crystal & symmetry & functional & result & measured \\
\hline
ZnInAsTe & Pmn21 & r2SCAN+rVV10 & density 5.65 g/cm³; energy above competing phases 8 meV/atom; cohesive energy 2.91 eV/atom & - \\
hexagonal ErGaO$_3$ & - & r2SCAN & density 7.87 g/cm³; energy above competing phases 20 meV/atom & - \\
α-Si3N4 & P31c & r2SCAN & density 3.19 g/cm³; energy above competing phases -497 meV/atom; cohesive energy 6.02 eV/atom & density = 3.2 g/cm³ (α, ceramic, hot pressed), cohesive energy = 3993.2 kJ/mol (α) \\
cubic CS$_6$Si$_4$ & F-43m & r2SCAN+rVV10 & density 2.48 g/cm³; energy above competing phases 157 meV/atom; cohesive energy 4.65 eV/atom & - \\
orthorhombic chromium uranium oxide CrUO$_4$ & Pbcn & r2SCAN+U & density 8.00 g/cm³; energy above competing phases -31 meV/atom & - \\
monoclinic Ge$_2$N$_8$SiTiZn$_4$ & P2$_1$ & r2SCAN & density 5.48 g/cm³; energy above competing phases 12 meV/atom; cohesive energy 4.48 eV/atom & - \\
hexagonal F$_2$H$_{12}$Sr$_7$ & P-6 & r2SCAN & density 3.57 g/cm³; energy above competing phases 60 meV/atom; cohesive energy 3.13 eV/atom & - \\
orthorhombic calcium aluminum chromium oxide CaAlCrO$_4$ & Pnma & r2SCAN & density 4.43 g/cm³; energy above competing phases 21 meV/atom; cohesive energy 5.94 eV/atom & - \\